Computed values

formula  space group  system  theory  result
SnReSe4  P2/m  -  optB88-vdW  formation energy per atom -0.19 eV per atom
MnZrO3  R3c  -  DFT-HSE06  net magnetization 0.00 μ_B/atom
Hf2W2C3  C2/m  -  MACE-MPA-0 (machine-learned potential)  formation energy per atom -0.58 eV per atom
SnTaSTe3  P3m1  -  rVV10  average volume per atom 28.5 Å^3/atom
In4Al2Sb3As3  P-4m2  -  GAM  bulk modulus B0 39 GPa
Ag3O2  R-3m  -  DFT (LDA)  calculated E_gap 0.00 eV
MgGa2SSe3  P1  +1% uniaxial strain along [001]  PBEsol+D3  strain-induced change in total energy 0.404 meV per atom; uniaxial stress (tension positive) 0.556 GPa
MnCoZn2  I4/mmm  at 9 GPa  mBEEF  net magnetization 1.20 μ_B/atom